According to DFT (LDA), a (001) slab of BiPO4 [Cmcm] (film thickness 10.8 Å) has a surface energy σ of 0.49 J/m^2.

At the DFT (LDA) level, a neutral magnesium monovacancy (VMg) (site 1 of 3) in ordered Mg0.875Zn0.125O [Cmmm] (supercell of 32 atoms) shows an average outward displacement of the defect's nearest neighbors of 0.117 angstrom and a maximum host-atom displacement Δr_max of 0.130 angstrom.